DFT results

HSE06 on r2SCAN geometries predicts that an In atom (bonded to 5 O; 3.40 Å from the defect) at an O vacancy (charge +2; the missing O was bonded to 2 In and 2 Zn; nearest metals Zn at 2.1 Å, Zn at 2.3 Å, In at 2.4 Å, In at 2.4 Å and Zn at 2.8 Å) in amorphous In-Zn-O with In:Zn = 1:2 (remark: such values missed their lab check, which had only other elements; a learned potential made the glass; includes a lasting rearrangement of the glass) has a quadrupole coupling C_Q of ¹¹⁵In of 146 MHz.

HSE06 on r2SCAN geometries predicts that an In atom (bonded to 5 O at 2.03 to 2.32 Å) (the lower in coupling of 2 such) in amorphous In-Ga-O with In:Ga = 1:1 (quenched sample no. 7, free of defects) (remark: such values missed their lab check, which had only other elements; a learned potential made the glass) has a quadrupole coupling C_Q of ¹¹⁵In of -137 MHz.

r²SCAN predicts that an In atom (bonded to 5 O and 1 H; to 6 O without the defect; 2.20 Å from the defect) at an O vacancy holding one H (charge +1; as H on metal; the missing O was bonded to 1 In, 1 Ga and 1 Zn; nearest metals Ga at 1.8 Å, Zn at 2.0 Å, In at 2.2 Å, In at 3.3 Å and In at 3.7 Å) in amorphous In-Ga-Zn-O (In:Ga:Zn = 10:1:1) (remark: such values missed their lab check, which had only other elements; a learned potential made the glass; the structure isn't a minimum in HSE06) has a quadrupole coupling C_Q of ¹¹⁵In of 210 MHz and a field-gradient asymmetry η of 0.81.

HSE06 on r2SCAN geometries gives an In atom (bonded to 6 O at 2.09 to 2.32 Å) in amorphous In-Ga-O with In:Ga = 1:2 (quenched sample no. 7, free of defects) (remark: such values missed their lab check, which had only other elements; a learned potential made the glass) a quadrupole coupling C_Q of ¹¹⁵In of 270 MHz.

r²SCAN predicts that an In atom (bonded to 6 O at 2.07 to 2.35 Å) in amorphous In-Zn-O with In:Zn = 2:1 (quenched sample no. 6, free of defects) (remark: such values missed their lab check, which had only other elements; a learned potential made the glass) has a quadrupole coupling C_Q of ¹¹⁵In of -190 MHz and a field-gradient asymmetry η of 0.55.

HSE06 on r2SCAN geometries predicts that an In atom (bonded to 6 O at 2.11 to 2.34 Å) in amorphous In-Ga-Zn-O (In:Ga:Zn = 5:1:6) (quenched sample no. 5, free of defects) (remark: such values missed their lab check, which had only other elements; a learned potential made the glass) has a quadrupole coupling C_Q of ¹¹⁵In of 196 MHz.

HSE06 on r2SCAN geometries predicts that an In atom (bonded to 5 O; 3.44 Å from the defect) at interstitial H (charge +1; as a hydroxyl; nearest metals In at 2.5 Å, In at 2.5 Å, In at 2.8 Å, In at 3.0 Å and In at 3.3 Å) in amorphous In-Ga-Zn oxide (In:Ga:Zn = 4:1:1) (remark: such values missed their lab check, which had only other elements; a learned potential made the glass) has a quadrupole coupling C_Q of ¹¹⁵In of 250 MHz.

HSE06 on r2SCAN geometries gives an In atom (bonded to 5 O; 2.82 Å from the defect) at an O vacancy with one H 3.3 Å away (charge -1; as H on metal; the missing O was bonded to 3 In; the metals nearest to the vacant site are In at 1.4 Å, In at 1.9 Å, In at 2.3 Å, In at 3.1 Å and In at 3.8 Å) in amorphous In2O3 (remark: such values missed their lab check, which had only other elements; a learned potential made the glass; metals trap two of the electrons, and in HSE06 such forms are almost never as stable as charge +1) a quadrupole coupling C_Q of ¹¹⁵In of 272 MHz.

HSE06 on r2SCAN geometries predicts that an In atom (bonded to 5 O; 3.68 Å from the defect) at an O vacancy holding one H (charge -1; as H on metal; the missing O was bonded to 3 Ga; nearest metals Ga at 1.8 Å, Ga at 1.8 Å, Ga at 2.0 Å, Ga at 3.3 Å and Ga at 3.6 Å) in amorphous In-Ga-O with In:Ga = 1:5 (remark: such values missed their lab check, which had only other elements; a learned potential made the glass; metals trap two of the electrons, and in HSE06 such forms are almost never as stable as charge +1) has a quadrupole coupling C_Q of ¹¹⁵In of -290 MHz.

HSE06 on r2SCAN geometries gives an In atom (bonded to 5 O; 2.65 Å from the defect) at an O vacancy holding one H (charge +1; as H on metal; the missing O was bonded to 3 In and 1 Ga; nearest metals In at 2.0 Å, In at 2.1 Å, Ga at 2.1 Å, In at 2.7 Å and Ga at 3.7 Å) in amorphous In-Ga oxide (In:Ga = 3:1) (remark: such values missed their lab check, which had only other elements; a learned potential made the glass; the sign means little, as η is near 1) a quadrupole coupling C_Q of ¹¹⁵In of -218 MHz.

HSE06 on r2SCAN geometries gives an In atom (bonded to 6 O at 2.04 to 2.27 Å) in amorphous In-Zn-O with In:Zn = 5:1 (quenched sample no. 4, free of defects) (remark: such values missed their lab check, which had only other elements; a learned potential made the glass; the sign means little, as η is near 1) a quadrupole coupling C_Q of ¹¹⁵In of -203 MHz.

LAK on r2SCAN geometries predicts that an In atom (bonded to 5 O; to 6 O without the defect; 2.53 Å from the defect) at an O vacancy with two H 2.1 and 4.1 Å away (charge +2; as one H on metal and a hydroxyl; the missing O was bonded to 1 In and 2 Ga; the metals nearest to the vacant site are Ga at 2.4 Å, In at 2.5 Å, Ga at 2.6 Å, In at 3.2 Å and In at 3.3 Å) in amorphous In-Ga-Zn-O (In:Ga:Zn = 3:2:1) (remark: such values missed their lab check, which had only other elements; a learned potential made the glass; the sign means little, as η is near 1) has a quadrupole coupling C_Q of ¹¹⁵In of 151 MHz.

r²SCAN gives an In atom (bonded to 5 O; 2.97 Å from the defect) at an O vacancy with one H 4.4 Å away (charge +1; as H on metal; the missing O was bonded to 1 In and 2 Ga; the metals nearest to the vacant site are Ga at 2.1 Å, Ga at 2.5 Å, In at 2.7 Å, In at 3.1 Å and Ga at 3.2 Å) in amorphous In-Ga oxide (In:Ga = 2:1) (remark: such values missed their lab check, which had only other elements; a learned potential made the glass) a quadrupole coupling C_Q of ¹¹⁵In of 264 MHz and a field-gradient asymmetry η of 0.37.

r²SCAN predicts that an In atom (bonded to 5 O; 2.85 Å from the defect) at an O vacancy (charge 0; the missing O was bonded to 1 In and 2 Ga; nearest metals Ga at 1.6 Å, Ga at 1.6 Å, In at 2.9 Å, Ga at 3.1 Å and Zn at 3.1 Å) in amorphous In-Ga-Zn-O (In:Ga:Zn = 1:2:1) (remark: such values missed their lab check, which had only other elements; a learned potential made the glass) has a quadrupole coupling C_Q of ¹¹⁵In of 360 MHz and a field-gradient asymmetry η of 0.39.

HSE06 on r2SCAN geometries gives an In atom (bonded to 5 O; to 6 O without the defect; 2.95 Å from the defect) at interstitial H (charge -1; as a hydroxyl; nearest metals Zn at 2.5 Å, Zn at 2.6 Å, Ga at 2.7 Å, In at 2.9 Å and Zn at 3.0 Å) in amorphous In-Ga-Zn oxide (In:Ga:Zn = 1:1:2) (remark: such values missed their lab check, which had only other elements; a learned potential made the glass; metals trap two of the electrons, and in HSE06 such forms are almost never as stable as charge +1; includes a lasting rearrangement of the glass) a quadrupole coupling C_Q of ¹¹⁵In of -253 MHz.

LAK on r2SCAN geometries predicts that an In atom (with a share of the trapped electrons; neighbours O at 2.11, 2.17, 2.24, 2.46 and 2.46 Å; nearest metal Ga at 2.56 Å; 2.75 Å from the defect) at interstitial H (charge -1; as a hydroxyl; nearest metals In at 2.4 Å, Ga at 2.5 Å, Ga at 2.7 Å, In at 2.8 Å and In at 2.8 Å) in amorphous In-Ga-Zn oxide (In:Ga:Zn = 1:4:1) (remark: such values missed their lab check, which had only other elements; a learned potential made the glass; metals trap two of the electrons, and in HSE06 such forms are almost never as stable as charge +1; includes a lasting rearrangement of the glass) has a quadrupole coupling C_Q of ¹¹⁵In of -324 MHz and a field-gradient asymmetry η of 0.52.